Calculated properties

At the rev-vdW-DF2 level, CH3C(N)NH adsorbed on the Co (0001) facet shows a shortest C-Co distance (adsorbate C, surface Co) of 2.13 angstrom, a shortest N-Co distance (adsorbate N, surface Co) of 1.88 angstrom, a r(C–H) within the adsorbate of 1.10 angstrom, a d(C–C) in the adsorbate of 1.50 angstrom, a longest intra-adsorbate C-N bond length of 1.37 angstrom and a r(N–H) within the adsorbate of 1.03 angstrom.